Simulation summary

Task: estimate the r2SCAN result for Hf₂VCr₃ [R3̄m, rhombohedral].
Answer: Fermi-level density of states 0.77 per eV per atom

Task: estimate the r2SCAN result for BaPt5Sn2 [Immm].
Answer: ħω_p (intraband, unscreened) 3.79 eV, minimum unscreened ħω_p over polarizations 3.42 eV, lowest plasmon energy 13.02 eV, localized surface plasmon resonance quality factor −ε1/ε2 at 633 nm 0.26, solar absorptance at zero transmittance 39 % and visible light transmittance of a 10 nm film 24 %